Computed values

- pair of neutral N and Nb atoms in vacuum, CM-frame energies, classical scattering off the repulsive wall of the lowest electronic state found: scalar-relativistic LDA (remark: not checked against measurements) σm at 100 eV 2.42 Å², σm at 300 eV 1.51 Å², σm at 1000 eV 0.732 Å², σm at 3000 eV 0.325 Å²